formula & space group & case & functional & result \\
\hline
CuP4 & P21/c, no. 14 & - & HISS & density of states within about 0.2 eV of the Fermi energy 0.224 states/eV per atom \\
chalcopyrite CuGaS2 & - & niobium-for-copper substitution, 1 out of 10 & r2SCAN & lattice parameter a 5.347 Å; unit-cell edge length c 10.59 Å; average nearest-neighbor distance at the 4-coordinate dopant site 2.376 Å; change in cell volume per atom 1.835 % \\
Sc2Zr3Zn2(11-20) surface & R3m, no. 160 & 11.9 Å thick layer & HSE03 & density of states within about 0.2 eV of the Fermi energy 0.793 states/eV per atom \\
ZrNbSb(001) surface & I4/mmm, no. 139 & 7.4 Å thick layer & r2SCAN & E_surf 0.99 J/m2 \\
Ba2Rh(10-10) surface & P-3m1, no. 164 & 15.4 Å thick layer & PBEsol & E_surf 0.49 J/m2 \\
ordered Ta0.75Nb0.25Mo & Im-3m, no. 229 & - & LDA & density of states within about 0.4 eV of the Fermi energy 0.757 states/eV per atom \\
Hf2Ti2N3 & C2/m, no. 12 & - & PBEsol & enthalpy of formation -1.74 eV atom⁻¹ \\
CoCu3(010) surface & C2/m, no. 12 & 7.4 Å thick layer & r2SCAN & E_surf 1.97 J/m2 \\